Task: estimate the MACE-MPA-0 (machine-learned potential) result for LaLuAl2O6 [I-42m] (+1% uniaxial strain along [110]).
Answer: energy relative to the unstrained cell 0.763 meV/atom and uniaxial stress, positive in tension 2.278 GPa

Q: What does GFN1-xTB (tight binding) give for trigonal ordered BiTe<sub>0.5</sub>Se<sub>0.5</sub> [P3m1] (-1.5% uniaxial strain along [1-100])?
A: The energy relative to the unstrained cell is 0.785 meV/atom and the uniaxial stress, positive in tension is -0.579 GPa.

Task: estimate the PET-OMAD-S+D3(BJ) (machine-learned potential) result for monoclinic Ca1 Ga4 O7 [C2/c] (+2% biaxial strain in the (001) plane, other dimensions held).
Answer: energy relative to the unstrained cell 7.577 meV/atom and mean in-plane stress, positive in tension 4.431 GPa

Task: estimate the PBE+D3(BJ) result for trigonal Ga2 In2 S1 Se3 [P3m1] (-2% biaxial strain in the (0001) plane).
Answer: energy relative to the unstrained cell 6.251 meV/atom and mean in-plane stress, positive in tension -2.002 GPa

Q: What does LDA give for tetragonal In1 N4 Sc2 Y1 [I4/mmm] (-2.4% uniaxial strain along [110])?
A: The energy relative to the unstrained cell is 7.506 meV/atom and the uniaxial stress, positive in tension is -8.221 GPa.

Task: estimate the GFN1-xTB (tight binding) result for cubic O2 Ti1 [Fd-3m] (-2.4% uniaxial strain along [001]).
Answer: energy relative to the unstrained cell 1.231 meV/atom and uniaxial stress, positive in tension -0.739 GPa

Q: What does GGA-PBE give for wurtzite HgS (-3.6% uniaxial strain along [11-20])?
A: The energy relative to the unstrained cell is 4.813 meV/atom and the uniaxial stress, positive in tension is -1.556 GPa.

Q: What does r²SCAN give for tetragonal PbTiO<sub>3</sub> [P4mm] (-2% biaxial strain in the (001) plane)?
A: The energy relative to the unstrained cell is 5.150 meV/atom and the mean in-plane stress, positive in tension is -3.211 GPa.

Q: What does SevenNet-l3i5 (machine-learned potential) give for cubic Ni1 Si1 V1 [F-43m] (+3.38% shear strain between [001] and [110])?
A: The energy relative to the unstrained cell is 2.913 meV/atom and the shear stress is 2.029 GPa.

Task: estimate the MACE-MPA-0 (machine-learned potential) result for orthorhombic N2 Nb1 V1 [Pmm2] (-1% uniaxial strain along [100]).
Answer: energy relative to the unstrained cell 1.293 meV/atom and uniaxial stress, positive in tension -4.252 GPa

Task: estimate the PET-OMat-S (machine-learned potential) result for RhO2 [P42/mnm] (+1.5% uniaxial strain along [110]).
Answer: energy relative to the unstrained cell 2.541 meV/atom and uniaxial stress, positive in tension 5.051 GPa

Task: estimate the rigid-ion Morse (force field) result for SnSiO4 [I41md] (+2.4% biaxial strain in the (001) plane).
Answer: energy relative to the unstrained cell 13.68 meV/atom and mean in-plane stress, positive in tension 8.518 GPa

Task: estimate the PBE+D3(BJ) result for tetragonal Cu2 Mg1 Se2 [P-4m2] (+0.5% uniaxial strain along [100]).
Answer: energy relative to the unstrained cell 0.127 meV/atom and uniaxial stress, positive in tension 0.400 GPa

Q: What does MACE-MPA-0+D3(BJ) (machine-learned potential) give for trigonal ordered Cd<sub>0.75</sub>Hg<sub>0.25</sub>S [P3m1] (+1% uniaxial strain along [11-20])?
A: The energy relative to the unstrained cell is 0.232 meV/atom and the uniaxial stress, positive in tension is 0.294 GPa.

Task: estimate the GGA-PBEsol result for a 2D form of As (+1% uniaxial strain in its plane, at right angles to a shortest lattice vector).
Answer: energy relative to the unstrained cell 0.131 meV/atom and uniaxial stress, positive in tension 0.113 N/m

Task: estimate the SevenNet-0 (machine-learned potential) result for orthorhombic ordered Ge<sub>0.25</sub>Si<sub>0.75</sub> [Imm2] (+1.5% biaxial strain in the (010) plane, other dimensions held).
Answer: energy relative to the unstrained cell 5.258 meV/atom and mean in-plane stress, positive in tension 2.540 GPa